Q: What does DFT-PBEsol give for Mn2Fe3Pd3Ni2 [P4mm] (remark: not the ground state; without LO-TO splitting)?
A: The highest-frequency Γ mode without LO–TO splitting is 274 cm-1.

Q: What does DFT-PBEsol give for GaBiO4 [Cmmm] (remark: without LO-TO splitting)?
A: The highest-frequency Γ mode without LO–TO splitting is 675 cm-1.

Task: estimate the DFT-PBEsol result for AgAl6 [I4/mmm] (remark: without LO-TO splitting).
Answer: highest-frequency Γ mode without LO–TO splitting 326 cm-1

Q: What does MEAM (force field) give for Co4Pd [R-3m] (remark: without LO-TO splitting)?
A: The highest-frequency Γ mode without LO–TO splitting is 315 cm-1.

Q: What does SevenNet-l3i5 (machine-learned potential) give for Zr6Zn5In [Immm] (remark: without LO-TO splitting)?
A: The highest-frequency Γ mode without LO–TO splitting is 189 cm-1.

Task: estimate the SevenNet-0 (machine-learned potential) result for Ge6TeSe5 [Cm] (remark: without LO-TO splitting).
Answer: highest-frequency Γ mode without LO–TO splitting 179 cm-1

Task: estimate the PET-OMat-S (machine-learned potential) result for V3C2 [Cmcm] (remark: without LO-TO splitting).
Answer: highest-frequency Γ mode without LO–TO splitting 765 cm-1

Task: estimate the DFT-PBEsol result for AgNbSe3 [Cmcm] (remark: without LO-TO splitting).
Answer: highest-frequency Γ mode without LO–TO splitting 269 cm-1

Task: estimate the rVV10 result for MgPbBr4 [P2/m] (remark: without LO-TO splitting).
Answer: highest-frequency Γ mode without LO–TO splitting 232 cm-1

Task: estimate the DFT-PBEsol result for Zr3NbAl2C2 [P3m1] (remark: without LO-TO splitting).
Answer: highest-frequency Γ mode without LO–TO splitting 601 cm-1

Q: What does SevenNet-l3i5 (machine-learned potential) give for Mg5ZnGa6 [Immm] (remark: without LO-TO splitting)?
A: The highest-frequency Γ mode without LO–TO splitting is 213 cm-1.

Task: estimate the DFT-PBEsol result for Ta4FeCo [I422] (remark: without LO-TO splitting).
Answer: highest-frequency Γ mode without LO–TO splitting 314 cm-1

Q: What does SevenNet-0 (machine-learned potential) give for MoIr2Co [I4/mmm] (remark: without LO-TO splitting)?
A: The highest-frequency Γ mode without LO–TO splitting is 149 cm-1.

Q: What does DFT-PBEsol give for TaW2Mo2 [R-3m] (remark: without LO-TO splitting)?
A: The highest-frequency Γ mode without LO–TO splitting is 236 cm-1.

Q: What does MACE-MPA-0 (machine-learned potential) give for Ag2Cu3Al2 [C2/m] (remark: without LO-TO splitting)?
A: The highest-frequency Γ mode without LO–TO splitting is 258 cm-1.

Task: estimate the DFT-PBEsol result for LaCuIn [P-62m] (remark: without LO-TO splitting).
Answer: highest-frequency Γ mode without LO–TO splitting 169 cm-1